the yttrium lutetium vanadium selenide YLuV<sub>2</sub>Se<sub>8</sub> [I-4, No. 82] (+1.5% equibiaxial strain in (001)) was studied in PET-MAD-S 1.6 (machine-learned potential) (remark: without LO-TO splitting), where its ω<sub>max</sub>(Γ) equals 335 cm^-1.
Within PET-OMat-S (machine-learned potential), KNaMg2As2 [P4mm] (remark: without LO-TO splitting) is found to have an ω<sub>max</sub>(Γ) of 293 cm^-1.